Calculated properties

1. Sc₂FeRuIn₂ (space group Amm2, orthorhombic), ε_[100] = +3.6%, uniaxial: HSE longest Ru–X distance (X = first-shell neighbor) 2.863 Å, mean strain normal to the load axis -1.001 %